β-Ga2O3, Bi-on-Ga substitution (Bi_Ga), most stable geometry for each charge state / r2SCAN meta-GGA (remark: not checked against measurements) / min eig(Pij), elastic dipole tensor, q = +2, EF − E_VBM = 0 (positive for expansion): 9.5 eV / intermediate principal double-force moment of the defect (elastic dipole, positive = expansive), charge +2, Fermi level at the top of the valence band: 13.5 eV / maximum eigenvalue of the elastic dipole tensor Pij for q = +2 and EF = E_VBM (positive = expansive): 14.7 eV
alpha-W, C interstitial (C_i), at the lowest point of the migration energy curve / DFT (PBEsol) (remark: this method missed its lab check) / lowest eigenvalue of the elastic dipole tensor (positive for lattice expansion): 9.4 eV / median of the three elastic dipole tensor eigenvalues (positive when the crystal tends to expand): 9.4 eV / highest principal component of the elastic dipole tensor, P_max (positive for expansion of the host): 30.0 eV
Cu (Fm-3m), Zr–vacancy pair (Zr_Cu–Va_Cu), at the lowest point of the migration energy curve / RPBE (remark: the same calculation in PBEsol missed its lab check) / lowest eigenvalue of the elastic dipole tensor (positive for lattice expansion): 1.0 eV / median of the three elastic dipole tensor eigenvalues (positive when the crystal tends to expand): 6.2 eV / highest principal component of the elastic dipole tensor, P_max (positive for expansion of the host): 7.0 eV
monoclinic HfO2 (P21/c), Mg on Hf's site next to interstitial Cu, in its lowest form at each charge / r2SCAN meta-GGA (remark: not checked against measurements) / min eig(Pij), elastic dipole tensor, q = -1, EF − E_VBM = 0 (positive for expansion): 2.2 eV / intermediate principal double-force moment of the defect (elastic dipole, positive = expansive), charge -1, Fermi level at the top of the valence band: 5.1 eV / maximum eigenvalue of the elastic dipole tensor Pij for q = -1 and EF = E_VBM (positive = expansive): 10.2 eV
4H-SiC, Tc-on-Si substitution (Tc_Si), most stable geometry for each charge state / DD-r²SCAN (remark: not checked against measurements) / min eig(Pij), elastic dipole tensor, q = -1, EF − E_VBM = 0 (positive for expansion): 9.0 eV / intermediate principal double-force moment of the defect (elastic dipole, positive = expansive), charge -1, Fermi level at the top of the valence band: 9.0 eV / maximum eigenvalue of the elastic dipole tensor Pij for q = -1 and EF = E_VBM (positive = expansive): 12.9 eV
InGaZnO4 (P2/m), Li-N pair (Li_Zn–N_O), cation-ordered phase, lowest-total-energy configuration at each defect charge / DD-r²SCAN (remark: the supercell may bias an open shell's anisotropy; not checked against measurements) / min eig(Pij), elastic dipole tensor, q = +3, EF − E_VBM = 0 (positive for expansion): 7.4 eV / intermediate principal double-force moment of the defect (elastic dipole, positive = expansive), charge +3, Fermi level at the top of the valence band: 12.2 eV / maximum eigenvalue of the elastic dipole tensor Pij for q = +3 and EF = E_VBM (positive = expansive): 22.7 eV
alpha-GaN, Sn-vacancy pair (Sn_Ga–Va_Ga), at the lowest point of the migration energy curve / r2SCAN meta-GGA (remark: a rival form or path lies close; not checked against measurements) / min eig(Pij), elastic dipole tensor, q = -2, EF − E_VBM = 0 (positive for expansion): 9.0 eV / intermediate principal double-force moment of the defect (elastic dipole, positive = expansive), charge -2, Fermi level at the top of the valence band: 10.0 eV / maximum eigenvalue of the elastic dipole tensor Pij for q = -2 and EF = E_VBM (positive = expansive): 13.5 eV
diamond cubic Si (Fd-3m), N on Si's site next to a vacancy of Si, in the lowest form on its migration path / DFT (PBEsol) (remark: the same calculation in r2SCAN missed its lab check) / min eig(Pij), elastic dipole tensor, q = -1, EF − E_VBM = 0 (positive for expansion): -28.4 eV / intermediate principal double-force moment of the defect (elastic dipole, positive = expansive), charge -1, Fermi level at the top of the valence band: -28.4 eV / maximum eigenvalue of the elastic dipole tensor Pij for q = -1 and EF = E_VBM (positive = expansive): -7.7 eV
wurtzite AlN, W-on-Al substitution (W_Al), most stable geometry for each charge state / DD-r²SCAN (remark: not checked against measurements) / min eig(Pij), elastic dipole tensor, q = +1, EF − E_VBM = 0 (positive for expansion): 7.1 eV / intermediate principal double-force moment of the defect (elastic dipole, positive = expansive), charge +1, Fermi level at the top of the valence band: 7.1 eV / maximum eigenvalue of the elastic dipole tensor Pij for q = +1 and EF = E_VBM (positive = expansive): 8.2 eV
rutile GeO2 (P42/mnm), Ti on Ge's site, in its lowest form at each charge / DD-r²SCAN (remark: not checked against measurements) / algebraically smallest eigenvalue of Pij, the elastic dipole tensor, in the 0 charge state (positive if the crystal expands): 4.9 eV / intermediate eigenvalue of the elastic dipole tensor in charge state 0 (positive for lattice expansion): 6.5 eV / largest principal value of the elastic dipole tensor in charge state 0 (positive for lattice expansion): 7.7 eV
hexagonal La2O3, W interstitial (W_i), at the lowest point of the migration energy curve / HSE06 hybrid DFT (remark: not checked against measurements) / min eig(Pij), elastic dipole tensor, q = +2, EF − E_VBM = 0 (positive for expansion): 6.0 eV / intermediate principal double-force moment of the defect (elastic dipole, positive = expansive), charge +2, Fermi level at the top of the valence band: 6.0 eV / maximum eigenvalue of the elastic dipole tensor Pij for q = +2 and EF = E_VBM (positive = expansive): 6.2 eV
bixbyite In2O3 (Ia-3), Mg on In's site, in its lowest form at each charge / HSE06 hybrid DFT (remark: not checked against measurements) / min eig(Pij), elastic dipole tensor, q = -1, EF − E_VBM = 0 (positive for expansion): -4.2 eV / intermediate principal double-force moment of the defect (elastic dipole, positive = expansive), charge -1, Fermi level at the top of the valence band: -4.2 eV / maximum eigenvalue of the elastic dipole tensor Pij for q = -1 and EF = E_VBM (positive = expansive): -3.6 eV
theta-Al2O3 (C2/m), Cl on O's site next to a vacancy of O, in the lowest form on its migration path / HSE06 hybrid DFT (remark: not checked against measurements) / min eig(Pij), elastic dipole tensor, q = +3, EF − E_VBM = 0 (positive for expansion): 6.1 eV / intermediate principal double-force moment of the defect (elastic dipole, positive = expansive), charge +3, Fermi level at the top of the valence band: 12.6 eV / maximum eigenvalue of the elastic dipole tensor Pij for q = +3 and EF = E_VBM (positive = expansive): 29.8 eV
HfZrO4 (Pc), O-O pair (O_i–O_i), alloy with ordered site occupancies, energetically preferred defect structure taken separately for each charge / HSE06 hybrid DFT (remark: not checked against measurements) / min eig(Pij), elastic dipole tensor, q = +2, EF − E_VBM = 0 (positive for expansion): 12.9 eV / intermediate principal double-force moment of the defect (elastic dipole, positive = expansive), charge +2, Fermi level at the top of the valence band: 23.3 eV / maximum eigenvalue of the elastic dipole tensor Pij for q = +2 and EF = E_VBM (positive = expansive): 35.3 eV
C (Fd-3m), interstitial C (C_i), most stable geometry for each charge state / DD-r²SCAN (remark: the spin is unsure) / algebraically smallest eigenvalue of Pij, the elastic dipole tensor, in the 0 charge state (positive if the crystal expands): 16.4 eV / intermediate eigenvalue of the elastic dipole tensor in charge state 0 (positive for lattice expansion): 16.4 eV / largest principal value of the elastic dipole tensor in charge state 0 (positive for lattice expansion): 60.9 eV
β-Si3N4, P interstitial (P_i), at the lowest point of the migration energy curve / r2SCAN meta-GGA (remark: not checked against measurements) / min eig(Pij), elastic dipole tensor, q = -1, EF − E_VBM = 0 (positive for expansion): 5.6 eV / intermediate principal double-force moment of the defect (elastic dipole, positive = expansive), charge -1, Fermi level at the top of the valence band: 8.8 eV / maximum eigenvalue of the elastic dipole tensor Pij for q = -1 and EF = E_VBM (positive = expansive): 9.1 eV